| Crystal | Symmetry | Case | Theory | Remark | Result |
|---|---|---|---|---|---|
| orthorhombic Fe$_{5}$Zn$_{3}$ | No. 65 | - | r2SCAN | - | magnetic moment 1.6 μB/atom |
| FeCo2B | Pnma | - | r2SCAN | - | shear modulus of elasticity 112 GPa; Young's modulus E 290 GPa |
| NaTl(SO4)2 | C2/m | (10-1) surface, atoms: as cut | r2SCAN+rVV10 | - | E$_{vac}$ − E$_{VBM}$ (semilocal DFT) 7.95 eV; EA (semi-local DFT) 5.32 eV |
| cubic Ba$_{4}$Ru$_{6}$O$_{19}$ | No. 197 | - | r2SCAN | - | volume per atom 14 Å³/atom |
| SrHf(BO3)2 | R-3 | - | HSE06 | - | calculated band gap 7.0 eV |
| hexagonal Ta$_{5}$Ge$_{3}$ | No. 193 | - | r2SCAN | - | magnetic moment 0.0 μB/atom |
| orthorhombic Y$_{3}$PtGe$_{2}$(001) slab | No. 62 | - | r2SCAN | - | vacuum work function 3.5 eV |
| orthorhombic ordered Ta$_{1.5}$Nb$_{0.5}$Ru | No. 65 | - | r2SCAN | 64% if the elements aren't told apart | surface area fraction of the dominant form on the equilibrium crystal shape 39 % |